DFT results

When trigonal ordered Si0.5Sn0.5 (P3m1) is calculated with DFT (PBEsol), the ρ is 4.535 g/cm³, the nearest-neighbor distance averaged over all atoms is 2.592 Å, the a-axis length is 4.232 Å, the c-axis lattice parameter is 17.33 Å and the mean Sn-site bond distance (CN = 4) is 2.594 Å. We ran PBE+D3(BJ) on trigonal WTaS3Se (P3m1) and found that its ρ is 8.002 g/cm³, its nearest-neighbor distance averaged over all atoms is 2.457 Å, its a-axis length is 3.260 Å, its c-axis lattice parameter is 12.18 Å and its mean Ta-site bond distance (CN = 6) is 2.457 Å. We ran DFT (PBEsol) on rutile HfO2 (P42/mnm) and found that its ρ is 9.286 g/cm³ and its c-axis lattice parameter is 3.215 Å. As measured, HfO2 (tetragonal, P42/nmc) has a density of 10 g/cm³. When orthorhombic mercury selenide (Cmcm) is calculated with rev-vdW-DF2, the ρ is 9.240 g/cm³, the nearest-neighbor distance averaged over all atoms is 2.821 Å, the a-axis length is 3.935 Å, the lattice constant b is 12.83 Å, the c-axis lattice parameter is 3.982 Å and the mean Hg-site bond distance (CN = 5) is 2.838 Å. Measurements on HgSe (F-43m) find a density of 8.25 g/cm³ (300 K). When InAlN2 (Cm) (Cm order with 54% unlike pairs) is calculated with DFT (PBEsol), the ρ is 5.496 g/cm³, the nearest-neighbor distance averaged over all atoms is 1.956 Å, the a-axis length is 10.74 Å, the lattice constant b is 6.629 Å, the c-axis lattice parameter is 7.859 Å and the β angle of the conventional unit cell is 132.8 deg. We ran DFT (LDA) on Ni (Fm-3m) and found that its ρ is 9.723 g/cm³, its nearest-neighbor distance averaged over all atoms is 2.420 Å, its a-axis length is 3.423 Å and its mean Ni-site bond distance (CN = 12) is 2.420 Å. As measured, it has a density of 8.9 g/cm³ (fibre) and a = 3.52 Å. When rock-salt tin arsenide is calculated with DFT (PBEsol), the ρ is 6.887 g/cm³, the nearest-neighbor distance averaged over all atoms is 2.858 Å, the a-axis length is 5.716 Å and the mean As-site bond distance (CN = 6) is 2.858 Å. In experiments on it, a = 5.68 Å (rock-salt). When trigonal hafnium silicate (P-3m1) is calculated with DFT (PBE), the ρ is 3.294 g/cm³, the nearest-neighbor distance averaged over all atoms is 1.750 Å, the a-axis length is 5.556 Å, the c-axis lattice parameter is 10.21 Å and the mean Hf-site bond distance (CN = 4) is 1.919 Å. In the lab, HfSiO4 (tetragonal, I41/amd) shows a density of 7 g/cm³ (298 K).